LDA predicts that PbMgSeTe (space group R3m) has a calculated band gap of 0.29 eV.